tetragonal Ga2TeS2 in I4_1md
functional: r²SCAN+rVV10 and r²SCAN
strongest Raman line: 214 cm-1
strongest Raman line percent of area: 41
strongest Raman line efficiency: 2200 ×10⁻⁹ per cm per sr
total Raman efficiency: 5500 ×10⁻⁹ per cm per sr
mean electronic permittivity: 6.01

Sr2Zr7O16 in R-3
functional: r2SCAN
strongest Raman line: 309 cm-1
strongest Raman line percent of area: 10
strongest Raman line efficiency: 58 ×10⁻⁹ per cm per sr
total Raman efficiency: 550 ×10⁻⁹ per cm per sr
mean electronic permittivity: 4.47

trigonal Ge3Te2Se in P3m1
functional: r²SCAN+rVV10 and r²SCAN
strongest Raman line: 95 cm-1
strongest Raman line percent of area: 81
strongest Raman line efficiency: 2.4e+06 ×10⁻⁹ per cm per sr
total Raman efficiency: 2.9e+06 ×10⁻⁹ per cm per sr
mean electronic permittivity: 33.54

cubic VIrSn in F-43m
functional: r2SCAN
strongest Raman line: 195 cm-1
strongest Raman line percent of area: 76
strongest Raman line efficiency: 15000 ×10⁻⁹ per cm per sr
total Raman efficiency: 20000 ×10⁻⁹ per cm per sr
mean electronic permittivity: 27.54

trigonal W3Se2S4 in P3m1
functional: r²SCAN+rVV10 and r²SCAN
strongest Raman line: 350 cm-1
strongest Raman line percent of area: 44
strongest Raman line efficiency: 1600 ×10⁻⁹ per cm per sr
total Raman efficiency: 3700 ×10⁻⁹ per cm per sr
mean electronic permittivity: 10.60

monoclinic Sr2LaBiO6 in P2_1/c
functional: r2SCAN
strongest Raman line: 625 cm-1
strongest Raman line percent of area: 60
strongest Raman line efficiency: 1200 ×10⁻⁹ per cm per sr
total Raman efficiency: 2000 ×10⁻⁹ per cm per sr
mean electronic permittivity: 4.24

Ag3Mg2SbO6 in P3112
functional: r2SCAN
strongest Raman line: 537 cm-1
strongest Raman line percent of area: 52
strongest Raman line efficiency: 220 ×10⁻⁹ per cm per sr
total Raman efficiency: 430 ×10⁻⁹ per cm per sr
mean electronic permittivity: 4.93

tetragonal RbSn2Cl5 in I4/mcm
functional: r²SCAN+rVV10 and r²SCAN
strongest Raman line: 119 cm-1
strongest Raman line percent of area: 37
strongest Raman line efficiency: 520 ×10⁻⁹ per cm per sr
total Raman efficiency: 1400 ×10⁻⁹ per cm per sr
mean electronic permittivity: 3.92

Ba3CrO6 in Cmc21
functional: r2SCAN
strongest Raman line: 873 cm-1
strongest Raman line percent of area: 36
strongest Raman line efficiency: 8500 ×10⁻⁹ per cm per sr
total Raman efficiency: 24000 ×10⁻⁹ per cm per sr
mean electronic permittivity: 3.99

Ag2HgSiTeS3 in Cm
functional: r²SCAN+rVV10 and r²SCAN
strongest Raman line: 172 cm-1
strongest Raman line percent of area: 22
strongest Raman line efficiency: 2000 ×10⁻⁹ per cm per sr
total Raman efficiency: 9100 ×10⁻⁹ per cm per sr
mean electronic permittivity: 7.83

orthorhombic bismuth indate in Pnma
functional: r2SCAN
strongest Raman line: 423 cm-1
strongest Raman line percent of area: 29
strongest Raman line efficiency: 580 ×10⁻⁹ per cm per sr
total Raman efficiency: 2000 ×10⁻⁹ per cm per sr
mean electronic permittivity: 5.70

Bi2O2S in Pnnm
functional: r2SCAN
strongest Raman line: 64 cm-1
strongest Raman line percent of area: 37
strongest Raman line efficiency: 1800 ×10⁻⁹ per cm per sr
total Raman efficiency: 4800 ×10⁻⁹ per cm per sr
mean electronic permittivity: 9.23

triclinic KCa2(HPO4)(H2PO4)3·2H2O in P1
functional: r2SCAN
strongest Raman line: 2577 cm-1
strongest Raman line percent of area: 8
strongest Raman line efficiency: 20 ×10⁻⁹ per cm per sr
total Raman efficiency: 250 ×10⁻⁹ per cm per sr
mean electronic permittivity: 2.39

cubic BaSrMgTeO6 in F-43m
functional: r2SCAN
strongest Raman line: 753 cm-1
strongest Raman line percent of area: 66
strongest Raman line efficiency: 230 ×10⁻⁹ per cm per sr
total Raman efficiency: 350 ×10⁻⁹ per cm per sr
mean electronic permittivity: 3.60

tetragonal InAsS4 in I-4
functional: r²SCAN+rVV10 and r²SCAN
strongest Raman line: 272 cm-1
strongest Raman line percent of area: 28
strongest Raman line efficiency: 2600 ×10⁻⁹ per cm per sr
total Raman efficiency: 9100 ×10⁻⁹ per cm per sr
mean electronic permittivity: 5.52

orthorhombic perovskite calcium hafnium sulfide
functional: r2SCAN
strongest Raman line: 241 cm-1
strongest Raman line percent of area: 26
strongest Raman line efficiency: 560 ×10⁻⁹ per cm per sr
total Raman efficiency: 2200 ×10⁻⁹ per cm per sr
mean electronic permittivity: 7.51